DFT results

When a Zn atom (bonded to 4 O at 1.93 to 1.98 Å) in amorphous oxide with a metal composition of In:Ga:Zn = 5:1:6 (no defects, quench #7) is calculated with HSE06 on r2SCAN geometries (remark: such values missed their lab check; a learned potential made the glass), the zinc-67 quadrupolar coupling C_Q is 17.5 MHz.
When a Zn atom (bonded to 4 O; 3.58 Å from the defect) at an O vacancy with one H 2.8 Å away (charge -1; as H on metal; the missing O was bonded to 3 Ga; the metals nearest to the vacant site are Ga at 1.5 Å, Ga at 1.6 Å, Ga at 2.3 Å, Ga at 2.9 Å and Ga at 3.1 Å) in amorphous Ga-Zn-O with Ga:Zn = 5:1 is calculated with HSE06 on r2SCAN geometries (remark: such values missed their lab check; a learned potential made the glass; metals trap two of the electrons), the zinc-67 quadrupolar coupling C_Q is 31.2 MHz.
We ran HSE06 on r2SCAN geometries on a Zn atom (bonded to 5 O; to 4 O without the defect; 3.71 Å from the defect) at an O vacancy with one H 3.0 Å away (charge -1; as H on metal; the missing O was bonded to 1 In and 3 Zn; the metals nearest to the vacant site are Zn at 1.4 Å, Zn at 1.5 Å, In at 2.1 Å, Zn at 2.5 Å and Zn at 3.2 Å) in amorphous In-Zn-O with In:Zn = 1:3 (remark: such values missed their lab check; a learned potential made the glass; it may ionize in a larger cell; metals trap two of the electrons, and in HSE06 such forms are almost never as stable as charge +1) and found that its zinc-67 quadrupolar coupling C_Q is -18.6 MHz.
When a Zn atom (bonded to 4 O at 1.92 to 2.06 Å) in amorphous oxide with a metal composition of In:Ga:Zn = 1:3:6 (no defects, quench #8) is calculated with HSE06 on r2SCAN geometries (remark: such values missed their lab check; a learned potential made the glass), the zinc-67 quadrupolar coupling C_Q is -20.6 MHz.
We ran DFT-r2SCAN on a Zn atom (bonded to 3 O; to 4 O without the defect; 1.61 Å from the defect) at an O vacancy with one H 2.3 Å away (charge -1; as H on metal; the missing O was bonded to 1 In and 2 Zn; the metals nearest to the vacant site are Zn at 1.5 Å, Zn at 1.6 Å, In at 1.8 Å, In at 3.0 Å and In at 3.7 Å) in amorphous In-Zn-O with In:Zn = 5:1 (remark: such values missed their lab check; a learned potential made the glass; it may ionize in a larger cell; metals trap two of the electrons, and in HSE06 such forms are almost never as stable as charge +1) and found that its zinc-67 quadrupolar coupling C_Q is -14.4 MHz and its asymmetry parameter of the nuclear quadrupole interaction is 0.44.
When a Zn atom (bonded to 4 O; 2.95 Å from the defect) at an O vacancy holding two H (charge +2; as one H on metal and a hydroxyl; the missing O was bonded to 3 In; nearest metals In at 1.9 Å, In at 2.3 Å, In at 2.7 Å, Zn at 3.3 Å and Zn at 3.4 Å) in amorphous In-Zn-O with In:Zn = 1:1 is calculated with LAK on r2SCAN geometries (remark: such values missed their lab check; a learned potential made the glass; includes a lasting rearrangement of the glass), the zinc-67 quadrupolar coupling C_Q is 50.3 MHz.
We ran DFT-r2SCAN on a Zn atom (bonded to 4 O; 3.54 Å from the defect) at interstitial H (charge -1; as a hydroxyl; nearest metals Zn at 2.4 Å, Zn at 2.6 Å, Zn at 2.7 Å, Zn at 2.7 Å and Zn at 2.7 Å) in amorphous Ga-Zn-O with Ga:Zn = 1:5 (remark: such values missed their lab check; a learned potential made the glass; metals trap two of the electrons, and in HSE06 such forms are almost never as stable as charge +1; includes a lasting rearrangement of the glass) and found that its zinc-67 quadrupolar coupling C_Q is 31.4 MHz and its asymmetry parameter of the nuclear quadrupole interaction is 0.51.
When a Zn atom (bonded to 4 O; 3.73 Å from the defect) at an O vacancy holding one H (charge +1; as H on metal; the missing O was bonded to 1 Ga and 3 Zn; nearest metals Zn at 1.9 Å, Zn at 1.9 Å, Ga at 2.0 Å, Zn at 2.4 Å and Zn at 3.7 Å) in amorphous Ga-Zn-O with Ga:Zn = 1:1 is calculated with LAK on r2SCAN geometries (remark: such values missed their lab check; a learned potential made the glass), the zinc-67 quadrupolar coupling C_Q is -11.0 MHz.
When a Zn atom (bonded to 4 O; 3.39 Å from the defect) at interstitial H (charge -1; as H on metal; nearest metals Ga at 1.6 Å, In at 1.9 Å, Ga at 2.9 Å, In at 3.3 Å and Ga at 3.4 Å) in amorphous oxide with a metal composition of In:Ga:Zn = 2:3:1 is calculated with DFT-r2SCAN (remark: such values missed their lab check; a learned potential made the glass; usually not the lowest form at this charge; includes a lasting rearrangement of the glass), the zinc-67 quadrupolar coupling C_Q is 10.0 MHz and the asymmetry parameter of the nuclear quadrupole interaction is 0.19.
We ran LAK on r2SCAN geometries on a Zn atom (bonded to 4 O; 2.86 Å from the defect) at an O vacancy holding one H (charge +1; as H on metal; the missing O was bonded to 1 In, 2 Ga and 1 Zn; nearest metals Ga at 1.8 Å, In at 2.3 Å, Ga at 2.8 Å, Zn at 2.9 Å and Zn at 3.2 Å) in amorphous In-Ga-Zn oxide (In:Ga:Zn = 1:4:1) (remark: such values missed their lab check; a learned potential made the glass) and found that its zinc-67 quadrupolar coupling C_Q is 24.3 MHz.
When a Zn atom (bonded to 5 O; 3.09 Å from the defect) at an O vacancy with one H 2.1 Å away (charge -1; as H on metal; the missing O was bonded to 3 In and 1 Zn; the metals nearest to the vacant site are Zn at 1.7 Å, In at 1.7 Å, In at 2.1 Å, In at 2.6 Å and Zn at 3.6 Å) in amorphous In-Ga-Zn oxide (In:Ga:Zn = 2:1:2) is calculated with LAK on r2SCAN geometries (remark: such values missed their lab check; a learned potential made the glass; it may ionize in a larger cell; metals trap two of the electrons, and in HSE06 such forms are almost never as stable as charge +1; the sign means little, as η is near 1), the zinc-67 quadrupolar coupling C_Q is 19.5 MHz.
When a Zn atom (bonded to 5 O at 2.04 to 2.16 Å) in amorphous oxide with a metal composition of In:Ga:Zn = 2:1:3 (no defects, quench #6) is calculated with DFT-r2SCAN (remark: such values missed their lab check; a learned potential made the glass), the zinc-67 quadrupolar coupling C_Q is 17.3 MHz and the asymmetry parameter of the nuclear quadrupole interaction is 0.67.